Calculated properties

Calculations on a hydroxyl's H at interstitial H (charge -1; with two electrons trapped on metals) in amorphous ternary oxide containing indium and zinc in a mole ratio of 1 to 3 with LAK on r²SCAN geometries (remark: such values missed their lab check, which had only other elements; a learned potential made the glass; most sites may ionize in a larger cell; most sites include a lasting rearrangement of the glass; most sites are probably less stable than at charge +1) yield a size of the quadrupole coupling C_Q of ²H (mean over 29 sites) of 0.229 MHz, a size of the quadrupole coupling C_Q of ²H (lowest of 29 sites) of 0.085 MHz, a size of the quadrupole coupling C_Q of ²H (highest of 29 sites) of 0.301 MHz, a scatter (1σ) of the size of the quadrupole coupling C_Q of ²H (over 29 sites) of 0.055 MHz, a size of the quadrupole coupling C_Q of ²H (mean over the 3 sites where its O is bonded to 2 In and 1 Zn) of 0.202 MHz and a size of the quadrupole coupling C_Q of ²H (mean over the 14 sites where its O is bonded to 1 In and 2 Zn) of 0.222 MHz.